{"compound": "Ba2Ca2BiAsO", "space_group": "I4mm", "method": "r2SCAN+rVV10 and r2SCAN", "conduction-band Fröhlich electron–phonon coupling constant": 0.882, "electron polaron binding energy E_p [meV]": 21, "electron effective mass including polaronic renormalisation [m₀]": 0.23, "Fröhlich electron-phonon coupling parameter for holes": 1.10, "hole-polaron binding energy E_b [meV]": 27, "hole effective mass including the polaron correction [m₀]": 0.38}
{"compound": "Sr2NdTaO6", "space_group": "P21/c", "method": "r2SCAN", "conduction-band Fröhlich electron–phonon coupling constant": 2.70, "electron polaron binding energy E_p [meV]": 187, "electron effective mass including polaronic renormalisation [m₀]": 1.3, "average ħω_LO [meV]": 67}
{"compound": "barium hexafluoroarsenate", "space_group": "P1", "method": "r2SCAN+rVV10 and r2SCAN", "conduction-band Fröhlich electron–phonon coupling constant": 5.67, "average ħω_LO [meV]": 34}
{"compound": "scheelite-type calcium selenate", "method": "r2SCAN", "conduction-band Fröhlich electron–phonon coupling constant": 2.65, "electron polaron binding energy E_p [meV]": 151, "electron effective mass including polaronic renormalisation [m₀]": 0.95, "Fröhlich electron-phonon coupling parameter for holes": 10.9, "average ħω_LO [meV]": 55}
{"compound": "ordered Mg0.25Cd0.75O", "space_group": "P-43m", "method": "r2SCAN", "conduction-band Fröhlich electron–phonon coupling constant": 0.663, "electron polaron binding energy E_p [meV]": 39, "electron effective mass including polaronic renormalisation [m₀]": 0.21, "average ħω_LO [meV]": 58}
{"compound": "Na5Nd4Si4O16F", "space_group": "I-4", "method": "r2SCAN", "conduction-band Fröhlich electron–phonon coupling constant": 3.07, "electron polaron binding energy E_p [meV]": 167, "electron effective mass including polaronic renormalisation [m₀]": 1.0, "Fröhlich electron-phonon coupling parameter for holes": 14.0, "average ħω_LO [meV]": 52}
{"compound": "Sc2O3", "space_group": "R-3c", "method": "r2SCAN", "conduction-band Fröhlich electron–phonon coupling constant": 3.32, "electron polaron binding energy E_p [meV]": 300, "average ħω_LO [meV]": 86}
{"compound": "ordered CdTe0.5S0.5", "space_group": "P-4m2", "method": "r2SCAN+rVV10 and r2SCAN", "conduction-band Fröhlich electron–phonon coupling constant": 0.379, "electron polaron binding energy E_p [meV]": 11, "electron effective mass including polaronic renormalisation [m₀]": 0.12, "Fröhlich electron-phonon coupling parameter for holes": 0.830, "hole-polaron binding energy E_b [meV]": 24, "hole effective mass including the polaron correction [m₀]": 0.59}